Calculated properties

[PET-MAD-S 1.6 (machine-learned potential)] Sc2Ag2Cu2InSn (P-4m2, No. 115): C44 = 53.18 GPa, ν (Hill average) = 0.352, isotropic aggregate V_P = 4.023 km s⁻¹, transverse acoustic velocity v_T in polycrystalline form = 1.924 km s⁻¹, elastic Debye temperature θ_D = 247.0 K
[PET-OMat-S (machine-learned potential)] CrZn3 (I4/mmm, No. 139): C44 = 67.96 GPa, ν (Hill average) = 0.249, isotropic aggregate V_P = 4.222 km s⁻¹, transverse acoustic velocity v_T in polycrystalline form = 2.440 km s⁻¹, elastic Debye temperature θ_D = 331.5 K
[SevenNet-0 (machine-learned potential)] TaWIr6 (P-6m2, No. 187): C44 = 75.70 GPa, ν (Hill average) = 0.388, isotropic aggregate V_P = 4.581 km s⁻¹, transverse acoustic velocity v_T in polycrystalline form = 1.960 km s⁻¹, elastic Debye temperature θ_D = 267.0 K
[MACE-MPA-0 (machine-learned potential)] Ge6SSeTe4 (P-3m1): C44 = 51.88 GPa, ν (Hill average) = 0.251, isotropic aggregate V_P = 4.057 km s⁻¹, transverse acoustic velocity v_T in polycrystalline form = 2.340 km s⁻¹, elastic Debye temperature θ_D = 264.2 K
[CHGNet 0.3.0 (machine-learned potential)] Ba3SrNi2As2O12 (P-4m2): C44 = 67.02 GPa, ν (Hill average) = 0.312, isotropic aggregate V_P = 6.073 km s⁻¹, transverse acoustic velocity v_T in polycrystalline form = 3.172 km s⁻¹, elastic Debye temperature θ_D = 451.4 K
[MACE-MPA-0 (machine-learned potential)] Ti2Al5 (R-3m, No. 166): C44 = 32.25 GPa, ν (Hill average) = 0.357, isotropic aggregate V_P = 6.358 km s⁻¹, transverse acoustic velocity v_T in polycrystalline form = 2.998 km s⁻¹, elastic Debye temperature θ_D = 393.4 K
[SevenNet-l3i5 (machine-learned potential)] AgCo7 (P-6m2, No. 187): C44 = 44.66 GPa, ν (Hill average) = 0.387, isotropic aggregate V_P = 5.176 km s⁻¹, transverse acoustic velocity v_T in polycrystalline form = 2.221 km s⁻¹, elastic Debye temperature θ_D = 326.4 K
[rigid-ion Morse (force field)] ScCr2AlO6 (R3): C44 = 119.9 GPa, ν (Hill average) = 0.295, isotropic aggregate V_P = 9.290 km s⁻¹, transverse acoustic velocity v_T in polycrystalline form = 5.007 km s⁻¹, elastic Debye temperature θ_D = 773.9 K
[PET-OMat-S (machine-learned potential)] Pd5CuAg4 (P4/mmm, No. 123): C44 = 62.24 GPa, ν (Hill average) = 0.368, isotropic aggregate V_P = 4.032 km s⁻¹, transverse acoustic velocity v_T in polycrystalline form = 1.845 km s⁻¹, elastic Debye temperature θ_D = 246.1 K
[PET-OMat-S (machine-learned potential)] AgCoCu2Al6 (P3m1, No. 156): C44 = 55.87 GPa, ν (Hill average) = 0.269, isotropic aggregate V_P = 6.085 km s⁻¹, transverse acoustic velocity v_T in polycrystalline form = 3.423 km s⁻¹, elastic Debye temperature θ_D = 457.0 K
[PET-OMat-S (machine-learned potential)] MnCo4Ga5 (P4/mmm, No. 123): C44 = 93.75 GPa, ν (Hill average) = 0.316, isotropic aggregate V_P = 5.222 km s⁻¹, transverse acoustic velocity v_T in polycrystalline form = 2.711 km s⁻¹, elastic Debye temperature θ_D = 391.5 K
[SevenNet-l3i5 (machine-learned potential)] Ba2ScSe4 (I4/mmm, No. 139): C44 = 6.86 GPa, ν (Hill average) = 0.361, isotropic aggregate V_P = 3.342 km s⁻¹, transverse acoustic velocity v_T in polycrystalline form = 1.558 km s⁻¹, elastic Debye temperature θ_D = 164.7 K
[PET-MAD-S 1.6 (machine-learned potential)] dreyerite (bismuth vanadate): C44 = 36.42 GPa, ν (Hill average) = 0.355, isotropic aggregate V_P = 5.098 km s⁻¹, transverse acoustic velocity v_T in polycrystalline form = 2.415 km s⁻¹, elastic Debye temperature θ_D = 333.6 K
[DFT-r2SCAN] Nb3W2Mo4 (P-3m1, No. 164): C44 = 132.9 GPa, ν (Hill average) = 0.309, isotropic aggregate V_P = 5.858 km s⁻¹, transverse acoustic velocity v_T in polycrystalline form = 3.078 km s⁻¹, elastic Debye temperature θ_D = 403.7 K
[MACE-MPA-0 (machine-learned potential)] Cu6TaVTe8 (P-4m2, No. 115): C44 = 21.68 GPa, ν (Hill average) = 0.213, isotropic aggregate V_P = 2.985 km s⁻¹, transverse acoustic velocity v_T in polycrystalline form = 1.802 km s⁻¹, elastic Debye temperature θ_D = 197.7 K
[MACE-MPA-0 (machine-learned potential)] Au7Ag2 (P-31m, No. 162): C44 = 19.61 GPa, ν (Hill average) = 0.412, isotropic aggregate V_P = 3.032 km s⁻¹, transverse acoustic velocity v_T in polycrystalline form = 1.173 km s⁻¹, elastic Debye temperature θ_D = 151.0 K